Calculations on monoclinic BrCsFeI2 (C2/m, monoclinic) with SCAN+rVV10 (remark: doubtful: it includes the strain energy of another functional's geometry) yield a ΔHf of -1.22 eV per atom.
Calculations on rhombohedral CoCr2GaO6 (R3, rhombohedral) with DFT (PBEsol) yield a ΔHf of -1.72 eV per atom.
Calculations on tetragonal BaMnP2Rh (I-4m2, tetragonal) with SOGGA (remark: doubtful: it includes the strain energy of another functional's geometry) yield a ΔHf of -0.96 eV per atom.
Calculations on 14H-I2Pb (P3m1, trigonal) with DFT-LDA (remark: doubtful: it includes the strain energy of another functional's geometry) yield a ΔHf of -0.94 eV per atom. In experiments on I2Pb (trigonal, P-3m1), the formation enthalpy is -175.5 kJ/mol (298 K).
With r2SCAN meta-GGA, we obtain for monoclinic Ge2MgNa4Se6 (C2, monoclinic) a ΔHf of -1.05 eV per atom.
With TPSS, we obtain for orthorhombic HfNb2O8Ta (Pmmm, orthorhombic) (remark: doubtful: it includes the strain energy of another functional's geometry) a ΔHf of -2.77 eV per atom.
With WC, we obtain for RhPt2B (Pmmn) (remark: doubtful: it includes the strain energy of another functional's geometry) a ΔHf of -0.18 eV per atom.
With DFT-LDA, we obtain for a nanosheet of trigonal HfS6Zr2 (P-31m, trigonal) (1 layer thick) (remark: doubtful: it includes the strain energy of another functional's geometry) a ΔHf of -1.65 eV per atom.
Calculations on tetragonal C4GeSi2Sn (I-4, tetragonal) with SevenNet-0 (machine-learned potential) yield a ΔHf of 0.18 eV per atom.
Calculations on tetragonal Ga2HgPo4 (I-42m, tetragonal) with PET-MAD-S 1.6 (machine-learned potential) yield a ΔHf of -0.17 eV per atom.
With r²SCAN+rVV10, we obtain for orthorhombic C3Ge2Si4Sn (Imm2, orthorhombic) a ΔHf of 0.23 eV per atom.
With r²SCAN+rVV10, we obtain for Mn4RhCo3 (I4/mmm) a ΔHf of -0.22 eV per atom.